First-principles data

According to r2SCAN meta-GGA, Al23SnB8N32 (space group P1) has a ρ$_{calc}$ of 3.38 g/cm^3, a decomposition energy ΔE$_{d}$ (compound minus competing phases) of 258 meV/atom and an energy of cohesion of 5.77 eV/atom.
According to r2SCAN meta-GGA, Hf$_{12}$K$_{6}$N$_{17}$ (space group P2/m, no. 10) has a ρ$_{calc}$ of 8.67 g/cm^3, a decomposition energy ΔE$_{d}$ (compound minus competing phases) of 64 meV/atom, an energy of cohesion of 6.19 eV/atom and an electronic density of states at the Fermi level N(E$_{F}$) of 0.19 per eV per atom.
At the r2SCAN meta-GGA level, CaN$_{6}$Nd$_{3}$Ta$_{2}$ (space group C2/m, no. 12) shows a ρ$_{calc}$ of 9.24 g/cm^3, a decomposition energy ΔE$_{d}$ (compound minus competing phases) of 91 meV/atom and an electronic density of states at the Fermi level N(E$_{F}$) of 0.29 per eV per atom.
According to r2SCAN meta-GGA, Al$_{4}$C$_{13}$S$_{7}$Zr$_{16}$ (space group P3m1, no. 156) has a ρ$_{calc}$ of 5.51 g/cm^3, a decomposition energy ΔE$_{d}$ (compound minus competing phases) of 57 meV/atom, an energy of cohesion of 6.80 eV/atom and an electronic density of states at the Fermi level N(E$_{F}$) of 0.24 per eV per atom.
At the r²SCAN+rVV10 level, LaRu$_{2}$Si (space group Cmcm, no. 63) shows a ρ$_{calc}$ of 8.13 g/cm^3, a decomposition energy ΔE$_{d}$ (compound minus competing phases) of 23 meV/atom, an energy of cohesion of 6.21 eV/atom and an electronic density of states at the Fermi level N(E$_{F}$) of 0.56 per eV per atom.
According to r²SCAN+rVV10, Zn2P2S6 (space group C2/m) has a ρ$_{calc}$ of 3.23 g/cm^3, a decomposition energy ΔE$_{d}$ (compound minus competing phases) of -3 meV/atom and an energy of cohesion of 3.42 eV/atom. In the lab, it shows a density of 3.24 g/cm³ (monoclinic, calculated from X-ray cell).
According to r2SCAN meta-GGA, Zn5O4F2 (space group Pnnm) has a ρ$_{calc}$ of 5.62 g/cm^3, a decomposition energy ΔE$_{d}$ (compound minus competing phases) of 19 meV/atom and an energy of cohesion of 3.74 eV/atom.
According to r²SCAN+rVV10, BaO$_{2}$Y (space group P6$_{3}$/mmc, no. 194) has a ρ$_{calc}$ of 6.26 g/cm^3, a decomposition energy ΔE$_{d}$ (compound minus competing phases) of 144 meV/atom, an energy of cohesion of 6.12 eV/atom and an electronic density of states at the Fermi level N(E$_{F}$) of 0.21 per eV per atom.
At the r2SCAN meta-GGA level, Cu$_{48}$Ge$_{7}$Tc (space group Pmm2, no. 25) shows a ρ$_{calc}$ of 9.06 g/cm^3, a decomposition energy ΔE$_{d}$ (compound minus competing phases) of 42 meV/atom, an energy of cohesion of 3.90 eV/atom and an electronic density of states at the Fermi level N(E$_{F}$) of 0.30 per eV per atom.
At the r2SCAN meta-GGA level, Al$_{12}$Eu$_{2}$Mn$_{5}$ (space group R$\bar{3}$m, no. 166) shows a ρ$_{calc}$ of 4.67 g/cm^3, a decomposition energy ΔE$_{d}$ (compound minus competing phases) of 19 meV/atom, an energy of cohesion of 3.66 eV/atom and an electronic density of states at the Fermi level N(E$_{F}$) of 0.46 per eV per atom.
According to r2SCAN meta-GGA, Sr3Al2F12 (space group Ia-3d) has a ρ$_{calc}$ of 3.67 g/cm^3, a decomposition energy ΔE$_{d}$ (compound minus competing phases) of 74 meV/atom and an energy of cohesion of 5.36 eV/atom.
According to r2SCAN meta-GGA, O$_{6}$Ti$_{3}$V (space group R3, no. 146) has a ρ$_{calc}$ of 4.68 g/cm^3, an energy of cohesion of 6.65 eV/atom and an electronic density of states at the Fermi level N(E$_{F}$) of 0.185 per eV per atom.
According to r²SCAN+rVV10, Cd$_{3}$Se$_{2}$Te (space group P3m1, no. 156) has a ρ$_{calc}$ of 5.68 g/cm^3, a decomposition energy ΔE$_{d}$ (compound minus competing phases) of 16 meV/atom and an energy of cohesion of 2.62 eV/atom.
According to r2SCAN meta-GGA, C$_{15}$CsNb$_{30}$O$_{6}$ (space group P$\bar{3}$1m, no. 162) has a ρ$_{calc}$ of 7.00 g/cm^3, a decomposition energy ΔE$_{d}$ (compound minus competing phases) of 15 meV/atom, an energy of cohesion of 7.24 eV/atom and an electronic density of states at the Fermi level N(E$_{F}$) of 0.31 per eV per atom.
According to r2SCAN meta-GGA, Cu4SiTe4 (space group Pnma) has a ρ$_{calc}$ of 6.09 g/cm^3, a decomposition energy ΔE$_{d}$ (compound minus competing phases) of 81 meV/atom and an energy of cohesion of 3.30 eV/atom.
At the r²SCAN+rVV10 level, TaOI3 (space group C2/m) shows a ρ$_{calc}$ of 6.18 g/cm^3, a decomposition energy ΔE$_{d}$ (compound minus competing phases) of 7 meV/atom and an energy of cohesion of 4.37 eV/atom.
According to r2SCAN meta-GGA, SrY2Si3O10 (space group P-1) has a ρ$_{calc}$ of 4.11 g/cm^3, a decomposition energy ΔE$_{d}$ (compound minus competing phases) of -5 meV/atom and an energy of cohesion of 6.72 eV/atom.
According to r2SCAN meta-GGA, As$_{2}$LaPd$_{5}$Rb$_{2}$ (space group I4/mmm, no. 139) has a ρ$_{calc}$ of 6.99 g/cm^3, a decomposition energy ΔE$_{d}$ (compound minus competing phases) of 16 meV/atom, an energy of cohesion of 3.83 eV/atom and an electronic density of states at the Fermi level N(E$_{F}$) of 0.23 per eV per atom.
According to r2SCAN meta-GGA, LaNb$_{3}$O$_{9}$ (space group Pnma, no. 62) has a ρ$_{calc}$ of 5.11 g/cm^3 and an energy of cohesion of 6.86 eV/atom.
According to HSE06 hybrid DFT, AsBi$_{7}$Ni$_{4}$O$_{24}$ (space group P2/c, no. 13) has a ρ$_{calc}$ of 8.27 g/cm^3 and a decomposition energy ΔE$_{d}$ (compound minus competing phases) of 108 meV/atom.
At the r²SCAN+rVV10 level, O$_{12}$Pb$_{2}$PdSn$_{3}$ (space group Cmmm, no. 65) shows a ρ$_{calc}$ of 7.97 g/cm^3, a decomposition energy ΔE$_{d}$ (compound minus competing phases) of 32 meV/atom and an energy of cohesion of 4.44 eV/atom.
At the r2SCAN meta-GGA level, FeIn$_{2}$ (space group P4/mmm, no. 123) shows a ρ$_{calc}$ of 7.61 g/cm^3, an energy of cohesion of 3.10 eV/atom and an electronic density of states at the Fermi level N(E$_{F}$) of 0.242 per eV per atom.
At the r2SCAN meta-GGA level, Co3Ge2S2 (space group R-3m) shows a ρ$_{calc}$ of 6.75 g/cm^3, a decomposition energy ΔE$_{d}$ (compound minus competing phases) of 170 meV/atom, an energy of cohesion of 4.13 eV/atom and an electronic density of states at the Fermi level N(E$_{F}$) of 0.26 per eV per atom.
According to r²SCAN+rVV10, silicon diselenide (space group P2$_{1}$/c, no. 14) has a ρ$_{calc}$ of 3.87 g/cm^3, a decomposition energy ΔE$_{d}$ (compound minus competing phases) of -502 meV/atom and an energy of cohesion of 3.90 eV/atom. As measured, SiSe2 (phase not stated) has a density of 3.665 g/cm³ and a cohesive energy of 3.61 eV per atom (heats of formation).
According to r2SCAN meta-GGA, Os$_{4}$Sb$_{12}$Tl (space group Im$\bar{3}$, no. 204) has a ρ$_{calc}$ of 9.69 g/cm^3, a decomposition energy ΔE$_{d}$ (compound minus competing phases) of 30 meV/atom, an energy of cohesion of 3.81 eV/atom and an electronic density of states at the Fermi level N(E$_{F}$) of 1.21 per eV per atom.
At the r2SCAN meta-GGA level, Li$_{3}$Mg$_{2}$O$_{6}$Ta (space group Fddd, no. 70) shows a ρ$_{calc}$ of 5.18 g/cm^3 and an energy of cohesion of 5.57 eV/atom.
At the r2SCAN meta-GGA level, Y2MgHfS6 (space group P21/c) shows a ρ$_{calc}$ of 4.51 g/cm^3, a decomposition energy ΔE$_{d}$ (compound minus competing phases) of 9 meV/atom and an energy of cohesion of 5.48 eV/atom.
At the r²SCAN+rVV10 level, Bi$_{2}$Pb$_{3}$S$_{6}$ (space group R$\bar{3}$m, no. 166) shows a ρ$_{calc}$ of 7.10 g/cm^3, a decomposition energy ΔE$_{d}$ (compound minus competing phases) of 21 meV/atom and an energy of cohesion of 3.52 eV/atom. Experimentally, Bi2Pb3S6 (lillianite, orthorhombic, Cmcm) has a density of 7.125 g/cm³ (single crystal, calculated from the cell, synthetic, at 0.1 MPa, X-ray diffraction).
At the r2SCAN meta-GGA level, CdAgF₃ (space group #62) shows a ρ$_{calc}$ of 6.25 g/cm^3, a decomposition energy ΔE$_{d}$ (compound minus competing phases) of 35 meV/atom and an energy of cohesion of 3.24 eV/atom.
At the r2SCAN meta-GGA level, AgCs$_{2}$S$_{2}$Se$_{2}$V (space group Fdd2, no. 43) shows a ρ$_{calc}$ of 4.05 g/cm^3 and an energy of cohesion of 3.60 eV/atom.
According to r²SCAN+rVV10, Cl$_{4}$Rb$_{2}$Te (space group I4/mmm, no. 139) has a ρ$_{calc}$ of 3.17 g/cm^3, a decomposition energy ΔE$_{d}$ (compound minus competing phases) of 47 meV/atom and an energy of cohesion of 2.95 eV/atom.
At the r2SCAN meta-GGA level, Al$_{8}$Mo$_{2}$W (space group C2/m, no. 12) shows a ρ$_{calc}$ of 5.99 g/cm^3, a decomposition energy ΔE$_{d}$ (compound minus competing phases) of 1 meV/atom, an energy of cohesion of 4.67 eV/atom and an electronic density of states at the Fermi level N(E$_{F}$) of 0.05 per eV per atom.